Task: estimate the PBE0-D3(BJ)//ωB97X-D3(BJ) result for the post-reaction adduct of the vapor-phase protonolysis Sn(N(CH$_{3}$)$_{2}$)4 + CH$_{3}$OH → Sn(N(CH$_{3}$)$_{2}$)3(CH$_{3}$O) + HN(CH$_{3}$)$_{2}$ (singlet) (remark: not checked against measurements).
Answer: H(298 K) − ΣH(free reactants, 298 K) -62.4 kJ mol⁻¹

Task: estimate the HSE06 ΔSCF on r²SCAN+rVV10 geometries result for a C atom (in a molecule with no bond to the surface; bonded to H, 2 C and Hf; one of 10 alike) of intact adsorbed HfCp2Me2 on amorphous Al2O3 with 7.2 OH per nm² (coverage 0.90 per nm²) (remark: not checked against measurements; one small patch, and a learned potential made the glass; the surface is metastable, as it has a lower form).
Answer: core-level C 1s binding-energy shift (relative to C bonded to H, 2 C and Hf in gaseous HfCp2Me2) -0.87 eV

Q: What does r2SCAN meta-GGA give for an O atom (bonded to 1 In and 3 Zn; 3.40 Å from the defect) at an O vacancy holding one H (charge -1; as H on metal; the missing O was bonded to 1 In and 3 Zn; nearest metals Zn at 1.9 Å, Zn at 2.1 Å, Zn at 2.1 Å, In at 2.2 Å and Zn at 3.1 Å) in indium zinc oxide (amorphous, 1 In per 3 Zn) (remark: not checked against measurements; a learned potential made the glass; it may ionize in a larger cell; metals trap two of the electrons, and in HSE06 such forms are almost never as stable as charge +1; without the cell's charged background, about 0.2 eV higher per unit of positive charge; with the core hole its sign may differ)?
A: The O 1s binding energy shift without final-state effects, relative to the O average in the defect-free film is -0.04 eV and the initial-state O 1s core-level shift (CLS) from the same atom's binding energy in the pristine structure is 0.10 eV.

Q: What does r²SCAN+rVV10 give for tetragonal (P42/nmc) ZrO2 with Ge on 6.25% of the cation sites and Ce on 6.25% of the cation sites (stress-free, one quasi-random Zr28Ge2Ce2O64 cell)?
A: The mean q$_{B}$(Ge) is 2.48 e, the mean q$_{B}$(Zr) is 2.70 e, the mean q$_{B}$(Ce) is 2.43 e and the mean q$_{B}$(O) is -1.33 e.

Q: What does HSE06 hybrid DFT give for an O vacancy with added H near the SiO$_{2}$/Si(001) interface (5.3 Å into the amorphous SiO2 from interface 1) (remark: one site in one model; the defect moves or rebonds away from this site; not checked against measurements)?
A: The hydrogen binding energy relative to the interstitial 2.3 Å inside amorphous SiO$_{2}$, with the Fermi level at the silicon conduction band minimum (positive if bound) is -0.19 eV.

Q: What does transition-state theory on r²SCAN+rVV10 give for the etch step (*O)SiF3 + HCl(g) + H2O(g) → *OH + H2O(g) + SiClF3(g) (HCl breaking the last Si-O back bond, with H2O as the proton's relay; once the site has reacted with 2 HF) on amorphous SiO2 with 4.1 OH per nm² (at a site where one Si atom starts bonded to F at 1.56, F at 1.57, F at 1.57, O at 1.60 Å, 1.45 nm² cell) (remark: this method missed its lab check on barriers; one patch of a glass that a learned potential made; one site of one small amorphous model; the products lie above the transition state; the surface is metastable, as it has a lower form)?
A: The log10(k/s⁻¹) from the adsorbed state at 25 °C is -5.4, the log10(k/s⁻¹) from the adsorbed state at 250 °C is 2.0 and the log10(k/s⁻¹) from the adsorbed state at 600 °C is 5.9.

Task: estimate the PBEsol on r²SCAN geometries result for an excess Mg atom in non-crystalline Ru$_{50}$Zr$_{50}$ (relaxed from the largest voids, mean over sites) (remark: the same calculation in r2SCAN missed its lab check; a learned potential made the glass; some hops end in hardly any well; single hops understate the barrier to diffusion).
Answer: E$_{m}$ of the easiest single hop 1.26 eV

Q: What does r2SCAN meta-GGA give for an O atom (bonded to 2 In and 1 Ga; 2.98 Å from the defect) at an O vacancy (charge +2; the missing O was bonded to 1 In and 2 Ga; nearest metals Ga at 2.1 Å, In at 2.3 Å, Ga at 2.4 Å, Ga at 3.0 Å and In at 3.5 Å) in indium gallium oxide (amorphous, 1 In per 1 Ga) (remark: not checked against measurements; a learned potential made the glass; without the cell's charged background, about 0.2 eV higher per unit of positive charge; with the core hole its sign may differ)?
A: The O 1s binding energy shift without final-state effects, relative to the O average in the defect-free film is 0.15 eV and the initial-state O 1s core-level shift (CLS) from the same atom's binding energy in the pristine structure is 0.21 eV.

Q: What does GGA-PBEsol give for diffusion of the interstitial O along the (114)[1-10] symmetric tilt grain boundary in C11b WSi2 (remark: not checked against measurements)?
A: The energy change on moving the defect from bulk WSi$_{2}$ to the boundary (negative if energetically favourable) is -2.45 eV.

Task: estimate the HSE06 hybrid DFT result for Pt$_{\mathrm{i}}$ diffusion in monoclinic O$_{2}$Zr [P2$_{1}$/c] (path: the lowest for long-range travel along one line, charge +2) (remark: a rival form or path lies close; not checked against measurements).
Answer: volume of migration, defined as +∂E$_{m}$/∂p 6.8 Å3, rate of change of the diffusion barrier with equibiaxial tensile strain in the (001) plane -25 meV/% and dE_m/dε (uniaxial stress ∥ [100], tensile ε > 0) 119 meV/%

Q: What does rev-vdW-DF2 give for SiF3CH3 adsorbed on Si/Ti-terminated C54-TiSi2(131) (axes a < b < c)?
A: The d(F_ads–Ti_surf), shortest is 2.19 Å, the intramolecular C–H bond length of the adsorbed species is 1.10 Å, the intramolecular C–Si bond length of the adsorbed species is 1.82 Å and the max. Si-F bond length (adsorbate) is 1.64 Å.

Task: estimate the r²SCAN+rVV10 result for the reaction Al-O + NH3 → Al-NH2 + H-O of one molecule with one Al-O bond in amorphous Al2SiO5 (at one 1.72 Å bond picked for a low transition state and for a low product, with the attacked Al bonded to 4 O, and the leaving O to 2 Al at an angle of 169° to the bond) (remark: a learned potential made the glass; other bonds change too; the attacked bond doesn't fully break).
Answer: ZPE correction to the barrier measured from the separated reactants (free gas and empty glass) 0.07 eV and ZPE correction to ΔE$_{rxn}$ (relative to the separated gas molecule and glass) 0.13 eV

Q: What does RPBE//r²SCAN+rVV10 give for amorphous HfO$_{2}$ with a starting OH coverage of 6.7 nm⁻² and an adsorbed HF loading of 0.8 nm⁻² (1.20 nm² cell) (remark: a rebuilt layer, which a real surface needn't reach; one patch of a glass that a learned potential made)?
A: The shift of the vacuum level from the unmodified surface, relative to the potential deep in the slab is 0.08 eV.

Task: estimate the rev-vdW-DF2 result for an ordered monolayer of the amine C8H19N (R-NH2 → RNH2*, R = octyl) on pristine (100) face of TiC (4.29 molecules per nm², 2 per cell) (remark: this kind of calculation missed its lab check).
Answer: film thickness from the topmost atom of the uncoated substrate to the topmost atom of the monolayer, ignoring hydrogen 9.7 Å

Task: estimate the HSE06 hybrid DFT result for a substitutional Ga impurity at the Hf site next to a substitutional Ta impurity at the Hf site in hafnium zirconium oxide (HfZrO$_{4}$) [Pc] (polar orthorhombic phase, Hf and Zr in alternate (001) planes, charge -1, spin 1/2, about C1 symmetry, nucleus: Zr with 7 O at 2.03 to 2.29 Å, 3.44 Å from the atom with the most spin) (remark: hardly checked against measurements for such a metal; the isotropic part is numerically unsure by about 3 MHz; the isotropic part lacks core polarization).
Answer: ⁹¹Zr hyperfine interaction tensor eigenvalue closest to zero -7.42 MHz, ⁹¹Zr hyperfine interaction tensor eigenvalue of second-largest magnitude -7.68 MHz and A(⁹¹Zr) principal value (largest in magnitude) -8.98 MHz

Task: estimate the r2SCAN meta-GGA result for N on O's site next to Si on Al's site in rhombohedral LaAlO3 [R-3c] (charge +4, C1 symmetry, local vibrational mode: the 4th highest of 5 found about its light atoms).
Answer: kinetic energy distribution (KED) fraction for the N atom in the defect 0.27, highest single-atom kinetic energy fraction of the mode among 3 O neighbors at 1.60 Å from the defect Si atom 0.22, fraction of the mode's kinetic energy on an O atom 1.60 Å from the defect's Si (2nd largest fraction among 3 such atoms) 0.21, kinetic energy distribution (KED) fraction for the 3rd most contributing of 3 O atoms located 1.60 Å from the defect Si 0.11, modal KE fraction (O neighbour, 1.45 Å from defect N) 0.09 and modal KE fraction (O neighbour, 1.47 Å from defect N) 0.07

Q: What does rev-vdW-DF2 give for an ordered monolayer of the alkyne C20H38 (C-H* + R-C≡CH → C-CH=CHR*, R = octadecyl) on fully H-terminated diamond (111), i.e. one H atop each top-layer C (3.65 molecules per nm², 1 per cell) (remark: not checked against measurements)?
A: The ΔE$_{rxn}$ per molecule (vs uncoated surface + gas, negative if favourable) is -2.64 eV and the grafting energy per unit area from the vapour onto the ungrafted surface (negative = favourable) is -9.6 eV/nm².

Q: What does LAK on r²SCAN geometries give for the F-43m phase of GaSb with Cd-for-Ga substitution at 6.25% of the Ga positions (doping level 1.1×10²¹ cm⁻³) (periodic array of neutral dopants, at the undoped r2SCAN+rVV10 lattice, no spin-orbit coupling) (remark: the same calculation in HSE06 missed its lab check)?
A: The Burstein–Moss shift of the undoped host at the same hole concentration in the rigid-band approximation is 0.706 eV, the conductivity effective mass of the undoped host with the same number of holes in the rigid-band model is 0.354 mₑ and the ħω_p (unscreened, undoped host in the RBA, equal hole density) is 2.07 eV.

Q: What does r2SCAN meta-GGA give for polar orthorhombic (Pca21) HfO$_{2}$ with Ho on 6.25% of the cation sites and compensating vacancies on 1.56% of the O sites (stress-free, one quasi-random Hf30Ho2O63 cell, uniform polarization reversal with the polar and spacer layers swapping roles) (remark: not checked against measurements)?
A: The total energy change on polarization reversal with the dopant configuration frozen is 15.6 meV per formula unit and the c-axis spontaneous polarization, half the polarization change on switching is 47.3 μC/cm2.

Task: estimate the HSE06 on r²SCAN+rVV10 geometries result for rock salt ZnO with Na on 8.33% of the cation sites and Sc on 8.33% of the cation sites (stress-free, one quasi-random Zn40Na4Sc4O48 cell) (remark: not checked against measurements).
Answer: ΔE$_{VBM}$ with respect to the wurtzite phase (aligned at anion sites) -0.11 eV and CBM offset from the wurtzite phase with alignment at the anions 0.38 eV

Q: What does HSE06 on r²SCAN geometries give for an O atom (bonded to 1 In, 2 Ga and 1 Zn at 1.87 to 2.32 Å) in amorphous In-Ga-Zn oxide (In:Ga:Zn = 2:3:1) (defect-free, quenched sample 3) (remark: such values missed their lab check; a learned potential made the glass)?
A: The ¹⁷O quadrupole coupling constant (C_Q) is 2.71 MHz.

Q: What does GGA-PBEsol give for the band of the bend of OH bonded to Ga (the higher in wavenumber of 2 such; one mode per cell) at the reacting site after the step O-GaMe2* + H2O → O-GaMe(OH)* + CH4 (earlier: GaMe3 binds at O-H and loses Me as CH4) on amorphous InGaZnO$_{4}$ with a surface OH density of 6.9 nm⁻² (1.2 nm² cell) (remark: such values missed their lab check in r2SCAN+rVV10; one small patch, and a learned potential made the glass; the product may have lower forms)?
A: The harmonic frequency is 912 cm⁻¹.

Task: estimate the harmonic transition-state theory on rev-vdW-DF2 result for the reaction MoH2Cp2* → MoH2(cyclo[CCHCHCHCH])(Cp)* + H* on Mo(321) precovered with 10.8 H per nm² (1.67 nm² cell) (remark: this method missed its lab check on clean surfaces' barriers; an adsorbate's ring lies on the surface, and has nearly left its metal; may be too fast, as any rise to the separated fragments isn't counted).
Answer: log10 of the forward rate constant in s⁻¹ at 200 °C 10.4, log10 of the forward rate constant in s⁻¹ at 300 °C 10.8 and log10 of the forward rate constant in s⁻¹ at 400 °C 11.1

Task: estimate the rev-vdW-DF2 result for an antiparallel bilayer of Bi2Se3 in AbCaB BaCbA stacking (sites lettered from the bottom, anions in capitals) (remark: not checked against measurements; sensitive to the choice of valence shells).
Answer: energy relative to AbCaB CbAcB stacking 124.08 meV per unit cell and vdW gap d$_{vdW}$ (atomic plane to atomic plane) 3.626 Å

Task: estimate the HSE06 hybrid DFT result for an interstitial H atom next to interstitial N in wurtzite GaN [P6$_{3}$mc] (net spin 1 μB at charge +1 and 0 μB at charge 0) (remark: such values missed their lab check).
Answer: photoluminescence linewidth at 0 K for recombination of a conduction-band electron with the defect in charge state +1 0.41 eV and emission FWHM at 0 K for hole capture in charge state 0 0.49 eV

Q: What does r²SCAN+rVV10 give for hafnium sulfide (HfS$_{2}$) [P$\bar{3}$m1] (1T polytype, in tension along [0001], other stresses relaxed)?
A: The energy relative to the unstrained structure at 1% tensile strain is 0.2 meV/atom, the energy relative to the unstrained structure at 2.5% tensile strain is 1.3 meV/atom, the energy relative to the unstrained structure at 5% tensile strain is 4.7 meV/atom, the energy relative to the unstrained structure at 7.5% tensile strain is 9.3 meV/atom, the energy relative to the unstrained structure at 8.8% tensile strain is 11.8 meV/atom and the energy relative to the unstrained structure at 10% tensile strain is 14.3 meV/atom.

Task: estimate the HISS result for a vacant O site near the amorphous Al$_{2}$O$_{3}$/monolayer MoS$_{2}$ interface (6.2 Å into the amorphous Al2O3 from interface 1, total charge 0, reaction: the O vacancy + H2 → 2 H on its cations) (remark: one path at one site in one model; may include a change elsewhere in the stack; the climb out of an intermediate well exceeds this barrier; more than one step, with one saddle converged; not checked against measurements).
Answer: forward activation energy 0.19 eV

Task: estimate the optB88-vdW on rev-vdW-DF2 geometries result for an ordered monolayer of the amine C10H6F17N (R-NH2 → RNH2*, R = 1H,1H,2H,2H-perfluorodecyl) on bare MgO(100) (2.84 molecules per nm², 1 per cell) (remark: not checked against measurements).
Answer: ΔE$_{rxn}$ per molecule (vs uncoated surface + gas, negative if favourable) -1.95 eV

Q: What does LAK on r²SCAN geometries give for an O atom (neighbours Zn at 1.94 Å (which has 4 O), Ga at 1.98 Å (6 O), Zn at 2.07 Å (5 O), Ga at 2.11 Å (5 O); 2.52 Å from the defect) at interstitial H (charge -1; as H on metal; nearest metals Ga at 1.6 Å, Zn at 2.1 Å, Ga at 2.9 Å, Zn at 3.0 Å and Zn at 3.3 Å) in gallium zinc oxide (amorphous, 1 Ga per 1 Zn) (remark: such values missed their lab check; a learned potential made the glass; usually not the lowest form at this charge)?
A: The ¹⁷O quadrupole coupling constant (C_Q) is 2.45 MHz and the asymmetry η$_{Q}$ of the quadrupole coupling tensor is 0.37.

Task: estimate the HSE06 on r²SCAN geometries result for an O atom (bonded to 3 In and 1 Ga at 1.89 to 2.43 Å) in non-crystalline In–Ga–Zn oxide with [In]:[Ga]:[Zn] = 2:1:3 (defect-free, quenched sample 4) (remark: such values missed their lab check; a learned potential made the glass).
Answer: ¹⁷O quadrupole coupling constant (C_Q) 3.49 MHz

Q: What does transition-state theory on r²SCAN+rVV10 give for the reaction Ti-O + CH3OH → Ti-OCH3 + H-O of one molecule with one Ti-O bond in TiO$_{2}$ (amorphous) (at one 1.84 Å bond picked for a low transition state, with the attacked Ti bonded to 6 O, and the leaving O to 2 Ti at an angle of 101° to the bond) (remark: not checked against measurements; a learned potential made the glass; other bonds change too; the search is unsure in glasses with a metal; includes a lasting rearrangement of the glass; no tunnelling or back reaction)?
A: The log10(r/s⁻¹) for the per-bond rate r at 400 °C and an equilibrium gas pressure of 1 bar is 1.0 and the log10(r/s⁻¹) for the per-bond rate r at 900 °C and an equilibrium gas pressure of 1 bar is 2.1.

Task: estimate the HSE06 hybrid DFT result for Te on a lattice site next to an interstitial C atom in diamond cubic Si [Fd$\bar{3}$m] (net spin 1 μB at charge +1 and 0 μB at charge 0) (remark: such values missed their lab check).
Answer: photoluminescence linewidth at 0 K for recombination of a conduction-band electron with the defect in charge state +1 0.12 eV and emission FWHM at 0 K for hole capture in charge state 0 0.12 eV